At the HSE level, Sn on Hf's site next to Y on Hf's site in monoclinic HfO2 (space group P21/c) shows a metastable E(−/2−) - E_VBM of 5.03 eV, a metastable E_CBM - E(−/2−) of 0.66 eV, a metastable E(2−/3−) - E_VBM of 4.50 eV and a metastable E_CBM - E(2−/3−) of 1.19 eV.